{"compound": "trigonal Ti8Si", "space_group": "#164", "method": "r2SCAN meta-GGA", "calculated band gap [eV]": 0.00}
{"compound": "MgIn2SiN4", "space_group": "P42/nnm", "method": "r2SCAN meta-GGA", "calculated band gap [eV]": 0.11}
{"compound": "V5Mn2Zn3", "space_group": "P6/mmm", "method": "r2SCAN meta-GGA", "calculated band gap [eV]": 0.00}
{"compound": "CrRhSn2", "space_group": "P-3m1", "method": "r2SCAN meta-GGA", "calculated band gap [eV]": 0.00}
{"compound": "tetragonal Li2Ba4TiTcO6F6", "space_group": "#139", "method": "HSE06 hybrid DFT", "calculated band gap [eV]": 2.62}
{"compound": "orthorhombic Sr2MnO3", "space_group": "#71", "method": "HSE06 hybrid DFT", "calculated band gap [eV]": 0.00}
{"compound": "Sc2GeSb2S8", "space_group": "C2/m", "method": "HSE06+D3", "calculated band gap [eV]": 0.88}
{"compound": "triclinic ScAs3S6", "space_group": "#2", "method": "r²SCAN+rVV10", "calculated band gap [eV]": 0.90}
{"compound": "CsBi5Co6O17", "space_group": "C2", "method": "HSE06 hybrid DFT", "calculated band gap [eV]": 1.17}
{"compound": "trigonal CaAs2O6", "space_group": "#162", "method": "HSE06 hybrid DFT", "calculated band gap [eV]": 5.78}
{"compound": "monoclinic InHfPSe6", "space_group": "#14", "method": "r²SCAN+rVV10", "calculated band gap [eV]": 1.19}
{"compound": "2H-LiNbS2", "space_group": "#194", "method": "r²SCANh", "calculated band gap [eV]": 1.23}